When OsC$_6$N$_4$H$_8$Cl$_4$ [P$\bar{1}$, No. 2] is calculated with r²SCAN+rVV10, the elastic constant (C11) is 29.0 GPa, the elastic constant (C12) is 9.2 GPa, the elastic constant (C13) is 15.3 GPa, the elastic constant (C22) is 19.7 GPa, the elastic constant (C23) is 12.9 GPa and the elastic constant (C33) is 32.5 GPa.
We ran DFT (r2SCAN) on HfTiRh [P4/nmm, No. 129] and found that its formation energy is -0.63 eV per atom.
When Tl$_4$BiCl$_7$ [C2/m, No. 12] is calculated with r²SCAN+rVV10, the hole mass (along b) is 0.92 m_e, the hole mass (at 12° from the normal to the ab plane) is 1.8 m_e and the hole mass (at 12° from a) is 4.0 m_e.
When Sc$_3$Ag [Immm, No. 71] is calculated with DFT (r2SCAN), the shear modulus is 37.8 GPa, the Young's modulus is 95.1 GPa, the Poisson ratio is 0.26, the density is 4.53 g/cm³, the hydrostatic bulk modulus is 65.4 GPa and the universal anisotropy index is 0.54.